First-principles data

amorphous SiO2 with 4.1 OH per nm², carrying the product of Ru(chd)(CO)3 → Ru(chd)(CO)2* + CO, H2 adsorbed, surface cell area 1.45 nm²
functional: transition-state theory on ωB97M-V//r²SCAN+rVV10
remark: not checked against measurements; one patch of a glass that a learned potential made; the precursor's own reaction is doubtful; the slab has a lower form
log10 of the first-order rate constant for molecular desorption in s⁻¹ at 150 °C: 12.7
log10 of the first-order rate constant for molecular desorption in s⁻¹ at 250 °C: 12.6
log10 of the first-order rate constant for molecular desorption in s⁻¹ at 350 °C: 12.4
log10 of the first-order rate constant for molecular desorption in s⁻¹ at 450 °C: 12.4